r2SCAN+U gives K2CoMnF6 (#225) a density ρ of 3.62 g/cm^3 and an E_hull (compound itself excluded from the hull) of -1 meV atom⁻¹.

r2SCAN+rVV10 predicts that Cs2LiIr(CN)6 (#225) has a density ρ of 3.43 g/cm^3 and an E_coh of 5.69 eV/atom.

r2SCAN meta-GGA predicts that MoCrCN (#160) has a density ρ of 7.55 g/cm^3, an E_hull (compound itself excluded from the hull) of 123 meV atom⁻¹, an E_coh of 5.77 eV/atom and a density of states at the Fermi level of 0.18 per eV per atom.

r2SCAN meta-GGA predicts that MgSiO2(OH)2 (#6) has a density ρ of 3.41 g/cm^3, an E_hull (compound itself excluded from the hull) of 138 meV atom⁻¹ and an E_coh of 4.98 eV/atom. Experiment gives MgSiO2(OH)2 (phase H, Pnnm) a density of 3.466 g/cm³.

r2SCAN meta-GGA gives Mn4Au (#139) a density ρ of 8.97 g/cm^3, an E_hull (compound itself excluded from the hull) of 28 meV atom⁻¹, an E_coh of 3.45 eV/atom and a density of states at the Fermi level of 0.52 per eV per atom.

DFT (PBE) predicts that La2YPt2 (#127) has a density ρ of 9.53 g/cm^3, an E_coh of 5.72 eV/atom and a density of states at the Fermi level of 1.07 per eV per atom.

r2SCAN+U predicts that LiCdFeF6 (#163) has a density ρ of 4.43 g/cm^3 and an E_hull (compound itself excluded from the hull) of -7 meV atom⁻¹.

DFT (PBE) predicts that ZnWO4 (P6422) has a density ρ of 4.02 g/cm^3, an E_hull (compound itself excluded from the hull) of -36 meV atom⁻¹ and an E_coh of 5.62 eV/atom. When ZnWO4 (P2/c) is measured, the density is 7.87 g/cm³.

r2SCAN+rVV10 gives TlBa2InS4 (#40) a density ρ of 5.53 g/cm^3, an E_hull (compound itself excluded from the hull) of 37 meV atom⁻¹ and an E_coh of 4.27 eV/atom.

r2SCAN+rVV10 gives NaFe4S4 (Cmmm) a density ρ of 3.54 g/cm^3, an E_hull (compound itself excluded from the hull) of 35 meV atom⁻¹ and an E_coh of 4.30 eV/atom.

r2SCAN meta-GGA predicts that Cs2NaTaS4 (C2/c) has a density ρ of 3.43 g/cm^3, an E_hull (compound itself excluded from the hull) of 22 meV atom⁻¹ and an E_coh of 4.24 eV/atom.

r2SCAN meta-GGA gives V2WC2 (#63) a density ρ of 9.91 g/cm^3, an E_hull (compound itself excluded from the hull) of 168 meV atom⁻¹, an E_coh of 6.85 eV/atom and a density of states at the Fermi level of 0.53 per eV per atom.